Simulation summary

According to r²SCAN, the (111) surface plane of iron monoaluminide (FeAl) [Pm-3m] (slab thickness 16.4 Å, surface cell 1×1, ions relaxed, plane spacing d = 0.82 Å at the cut, as-cut terminations Fe and Al, Al side, Fe atom at depth 2.41 Å (outermost atom at 0)) (remark: a lower, probably false magnetic state was set aside) has an outward relaxation relative to the bulk-terminated position of 0.01 Å, an in-plane shift Δr_∥ from the bulk lattice site of 0.00 Å, a Bader charge of -1.98 e and a shortest Fe-Al interatomic distance of 2.415 Å.